Computed values

When an O atom (bonded to 2 In, 1 Ga and 1 Zn; 3.76 Å from the defect) at an O vacancy holding one H (charge +1; as H on metal; the missing O was bonded to 1 In, 1 Ga and 2 Zn; nearest metals Ga at 1.9 Å, Zn at 2.1 Å, Zn at 2.5 Å, In at 2.6 Å and Ga at 3.5 Å) in amorphous InGaZnO4 quenched at 3 K/ps is calculated with HSE06 on r2SCAN geometries (remark: such values missed their lab check; a learned potential made the glass), the C_Q (e²qQ/h) of ¹⁷O is -3.40 MHz.